{"compound": "NaCuI2Br6", "space_group": "P-1", "method": "r2SCAN+rVV10", "conduction-band density-of-states effective mass [m₀]": 5.7, "N_c at 300 K [per cm³]": 3.4e+20, "E_CB2 − E_CB1 [eV]": 2.18, "effective mass of holes [m₀]": 1.6, "valence band DOS mass [m₀]": 2.9, "N_V (300 K) [per cm³]": 1.3e+20}
{"compound": "C24H24MnN6O8S2", "space_group": "No. 2", "method": "r2SCAN+rVV10", "conduction-band density-of-states effective mass [m₀]": 4.8, "N_c at 300 K [per cm³]": 2.7e+20, "energy separation to the next conduction band of the same spin [eV]": 0.07, "spin splitting between the conduction band edges [eV]": 0.03, "effective mass of holes [m₀]": 2.0, "valence band DOS mass [m₀]": 2.1}
{"compound": "C6H10N6O4", "space_group": "No. 2", "method": "r2SCAN+rVV10", "conduction-band density-of-states effective mass [m₀]": 7.5, "N_c at 300 K [per cm³]": 5.2e+20, "E_CB2 − E_CB1 [eV]": 0.00, "effective mass of holes [m₀]": 4.8, "valence band DOS mass [m₀]": 4.9, "N_V (300 K) [per cm³]": 2.7e+20}
{"compound": "Bi10Mo3O24", "space_group": "No. 5", "method": "r²SCAN", "conduction-band density-of-states effective mass [m₀]": 4.3, "N_c at 300 K [per cm³]": 2.3e+20, "E_CB2 − E_CB1 [eV]": 0.00, "effective mass of holes [m₀]": 9.2, "valence band DOS mass [m₀]": 11, "N_V (300 K) [per cm³]": 9.1e+20}
{"compound": "C12H6F6N2O", "space_group": "No. 15", "method": "r2SCAN+rVV10", "conduction-band density-of-states effective mass [m₀]": 9.8, "N_c at 300 K [per cm³]": 7.7e+20, "E_CB2 − E_CB1 [eV]": 0.00, "effective mass of holes [m₀]": 6.7, "valence band DOS mass [m₀]": 6.5, "N_V (300 K) [per cm³]": 4.1e+20}
{"compound": "Ba5P4", "space_group": "No. 62", "method": "r2SCAN+rVV10", "conduction-band density-of-states effective mass [m₀]": 6.6, "N_c at 300 K [per cm³]": 4.2e+20, "E_CB2 − E_CB1 [eV]": 0.00, "effective mass of holes [m₀]": 1.0, "valence band DOS mass [m₀]": 1.3, "N_V (300 K) [per cm³]": 3.7e+19}
{"compound": "Li3TcO4", "space_group": "No. 59", "method": "r²SCAN", "conduction-band density-of-states effective mass [m₀]": 9.6, "N_c at 300 K [per cm³]": 7.4e+20, "energy separation to the next conduction band of the same spin [eV]": 0.00, "effective mass of holes [m₀]": 14, "valence band DOS mass [m₀]": 15, "N_V (300 K) [per cm³]": 1.5e+21}
{"compound": "FrRhH4", "space_group": "No. 15", "method": "r²SCAN", "conduction-band density-of-states effective mass [m₀]": 1.1, "N_c at 300 K [per cm³]": 2.8e+19, "E_CB2 − E_CB1 [eV]": 0.85, "effective mass of holes [m₀]": 1.7, "valence band DOS mass [m₀]": 12, "N_V (300 K) [per cm³]": 1.1e+21}
{"compound": "LaYO2Br2", "space_group": "No. 99", "method": "r2SCAN+rVV10", "conduction-band density-of-states effective mass [m₀]": 1.2, "N_c at 300 K [per cm³]": 3.3e+19, "E_CB2 − E_CB1 [eV]": 0.38, "effective mass of holes [m₀]": 1.9, "valence band DOS mass [m₀]": 4.8, "N_V (300 K) [per cm³]": 2.7e+20}
{"compound": "RaCa4Te5", "space_group": "No. 12", "method": "r2SCAN+rVV10", "conduction-band density-of-states effective mass [m₀]": 0.80, "N_c at 300 K [per cm³]": 1.8e+19, "E_CB2 − E_CB1 [eV]": 0.91, "effective mass of holes [m₀]": 0.67, "valence band DOS mass [m₀]": 0.92, "N_V (300 K) [per cm³]": 2.2e+19}
{"compound": "C10H12CuN6S2", "space_group": "P21/c", "method": "r2SCAN+rVV10", "conduction-band density-of-states effective mass [m₀]": 11, "N_c at 300 K [per cm³]": 9.7e+20, "energy separation to the next conduction band of the same spin [eV]": 0.00, "spin splitting between the conduction band edges [eV]": 2.71, "effective mass of holes [m₀]": 2.2, "valence band DOS mass [m₀]": 4.2}
{"compound": "AgHfO(PO4)", "space_group": "No. 15", "method": "r²SCAN", "conduction-band density-of-states effective mass [m₀]": 0.54, "N_c at 300 K [per cm³]": 9.9e+18, "E_CB2 − E_CB1 [eV]": 0.91, "effective mass of holes [m₀]": 9.9, "valence band DOS mass [m₀]": 9.5, "N_V (300 K) [per cm³]": 7.4e+20}
{"compound": "KCuZrS3", "space_group": "Cmcm", "method": "r²SCAN", "conduction-band density-of-states effective mass [m₀]": 3.0, "N_c at 300 K [per cm³]": 1.3e+20, "E_CB2 − E_CB1 [eV]": 0.00, "effective mass of holes [m₀]": 0.69, "valence band DOS mass [m₀]": 1.3, "N_V (300 K) [per cm³]": 3.9e+19}
{"compound": "KLa2CuSe4", "space_group": "No. 63", "method": "r2SCAN+rVV10", "conduction-band density-of-states effective mass [m₀]": 0.98, "N_c at 300 K [per cm³]": 2.4e+19, "E_CB2 − E_CB1 [eV]": 0.00, "effective mass of holes [m₀]": 1.3, "valence band DOS mass [m₀]": 1.9, "N_V (300 K) [per cm³]": 6.4e+19}
{"compound": "MnSnO3", "space_group": "R3c", "method": "r2SCAN+U", "conduction-band density-of-states effective mass [m₀]": 0.28, "N_c at 300 K [per cm³]": 3.6e+18, "energy separation to the next conduction band of the same spin [eV]": 3.48, "effective mass of holes [m₀]": 4.1, "valence band DOS mass [m₀]": 5.2, "N_V (300 K) [per cm³]": 3e+20}
{"compound": "Mg2CdBr6·12H2O", "space_group": "No. 148", "method": "r2SCAN+rVV10", "conduction-band density-of-states effective mass [m₀]": 0.52, "N_c at 300 K [per cm³]": 9.3e+18, "E_CB2 − E_CB1 [eV]": 1.63, "effective mass of holes [m₀]": 22, "valence band DOS mass [m₀]": 17, "N_V (300 K) [per cm³]": 1.8e+21}
{"compound": "Cu4PtO5", "space_group": "P2/m", "method": "r²SCAN", "conduction-band density-of-states effective mass [m₀]": 3.6, "N_c at 300 K [per cm³]": 1.7e+20, "energy separation to the next conduction band of the same spin [eV]": 0.00, "effective mass of holes [m₀]": 3.1, "valence band DOS mass [m₀]": 3.8, "N_V (300 K) [per cm³]": 1.9e+20}
{"compound": "VOF2", "space_group": "P1", "method": "r2SCAN+U", "conduction-band density-of-states effective mass [m₀]": 8.0, "N_c at 300 K [per cm³]": 5.7e+20, "energy separation to the next conduction band of the same spin [eV]": 0.00, "spin splitting between the conduction band edges [eV]": 0.29, "effective mass of holes [m₀]": 6.1, "valence band DOS mass [m₀]": 6.8}
{"compound": "Rb2Nb(IO3)6", "space_group": "No. 148", "method": "r²SCAN", "conduction-band density-of-states effective mass [m₀]": 1.8, "N_c at 300 K [per cm³]": 6.3e+19, "energy separation to the next conduction band of the same spin [eV]": 0.08, "spin splitting between the conduction band edges [eV]": 0.21, "effective mass of holes [m₀]": 25, "valence band DOS mass [m₀]": 8.0}
{"compound": "Cs2GaTiBr6", "space_group": "No. 71", "method": "r2SCAN+U+rVV10", "conduction-band density-of-states effective mass [m₀]": 5.5, "N_c at 300 K [per cm³]": 3.2e+20, "energy separation to the next conduction band of the same spin [eV]": 0.07, "effective mass of holes [m₀]": 5.6, "valence band DOS mass [m₀]": 5.8, "N_V (300 K) [per cm³]": 3.5e+20}
{"compound": "BaLa2O4", "space_group": "No. 63", "method": "r²SCAN", "conduction-band density-of-states effective mass [m₀]": 0.79, "N_c at 300 K [per cm³]": 1.8e+19, "E_CB2 − E_CB1 [eV]": 0.29, "effective mass of holes [m₀]": 2.0, "valence band DOS mass [m₀]": 4.4, "N_V (300 K) [per cm³]": 2.3e+20}
{"compound": "SrPdO3", "space_group": "Cmcm", "method": "r²SCAN", "conduction-band density-of-states effective mass [m₀]": 6.0, "N_c at 300 K [per cm³]": 3.7e+20, "E_CB2 − E_CB1 [eV]": 0.00, "effective mass of holes [m₀]": 2.5, "valence band DOS mass [m₀]": 5.2, "N_V (300 K) [per cm³]": 3e+20}
{"compound": "YAgSnS3", "space_group": "No. 62", "method": "r²SCAN", "conduction-band density-of-states effective mass [m₀]": 2.7, "N_c at 300 K [per cm³]": 1.1e+20, "E_CB2 − E_CB1 [eV]": 0.00, "effective mass of holes [m₀]": 0.90, "valence band DOS mass [m₀]": 0.88, "N_V (300 K) [per cm³]": 2.1e+19}
{"compound": "Ag(AsF6)F", "space_group": "No. 62", "method": "r²SCAN", "conduction-band density-of-states effective mass [m₀]": 2.9, "N_c at 300 K [per cm³]": 1.3e+20, "energy separation to the next conduction band of the same spin [eV]": 0.00, "effective mass of holes [m₀]": 5.7, "valence band DOS mass [m₀]": 10, "N_V (300 K) [per cm³]": 8.4e+20}